First-principles data

Formula  Space group  Method  Remark  Seebeck coefficient at zero doping and 600 K with 1/τ(E) ∝ DOS(E) [μV/K]  Seebeck coefficient at zero doping and 900 K with 1/τ(E) ∝ DOS(E) [μV/K]
hexagonal ZnO  P6$_{3}$mc, no. 186  r²SCAN + SOC  The undoped crystal's own electrons and holes change the coefficient by 10 μV/K or more up to 10¹⁸ per cm³ at 900 K, and the second set's often at heavier doping and lower temperature too. Those values hang on the gap, and on giving electrons and holes the same relaxation time. r2SCAN usually makes a gap too narrow. HSE06 gives these bands a gap of 2.42 eV  -916  -598